With LAK on r2SCAN geometries, we obtain for an O atom (bonded to 3 Ga; 2.67 Å from the defect) at interstitial H (charge -1; as H on metal; nearest metals Zn at 1.6 Å, Ga at 1.9 Å, Ga at 2.9 Å, Ga at 2.9 Å and Ga at 3.0 Å) in Ga-Zn-O in the amorphous phase (Ga:Zn at. ratio 2:1) (remark: such values missed their lab check; a learned potential made the glass; usually not the lowest form at this charge) a ¹⁷O C_Q of 4.98 MHz.
Calculations on an O atom (bonded to 2 In and 2 Zn at 1.95 to 2.14 Å) in amorphous oxide with a metal composition of In:Ga:Zn = 1:3:2 (pristine, quenched model 6) with r2SCAN with semicore states (remark: such values missed their lab check; a learned potential made the glass) yield a ¹⁷O C_Q of 0.99 MHz.